Simulation summary

crystal & symmetry & method & modulus of elasticity in shear [GPa] & Young's modulus [GPa] & lateral contraction ratio ν & crystal density [g/cc] & bulk modulus (K) [GPa] & A^U & experimental value \\
\hline
cubic K$_2$SiF$_6$ & - & DFT (r2SCAN) & 11.8 & 30.5 & 0.29 & 2.81 & 24.6 & 0.01 & density = 2.668 g/cm³ (hieratite, calculated from unit cell, X-ray) \\
tetragonal Pd$_6$SnBi$_2$ & I4mm & DFT (r2SCAN) & 29.8 & 81.6 & 0.37 & 11.2 & 102 & 0.58 & - \\
orthorhombic Mg$_2$PdPt$_5$ & Pbam & DFT (r2SCAN) & 74.1 & 197 & 0.33 & 15.5 & 193 & 0.64 & - \\
hexagonal Zr$_4$AuAlN$_2$ & P$\bar{6}$m2 & DFT (r2SCAN) & 84.9 & 216 & 0.27 & 7.78 & 160 & 0.02 & - \\
MgZnSeS & R3m & DFT (r2SCAN) & 24.1 & 64.0 & 0.33 & 3.66 & 61.8 & 1.1 & - \\
tetragonal Mg$_2$Au$_2$In & P4/mbm & DFT (r2SCAN) & 29.4 & 78.4 & 0.33 & 9.50 & 76.5 & 1.2 & - \\
monoclinic CaLaPdSi$_2$ & C2/m & DFT (r2SCAN) & 38.4 & 98.4 & 0.28 & 4.93 & 73.8 & 0.33 & - \\
ferrite (Fe) & - & DFT (r2SCAN) & 66.5 & 177 & 0.33 & 7.88 & 177 & 1.3 & shear modulus = 81.6 GPa (bcc), Young's modulus = 207 GPa (ingot iron), Poisson's ratio = 0.293 (293 K, soft), density = 7.87 g/cm³ (α), bulk modulus = 168 GPa (bcc) \\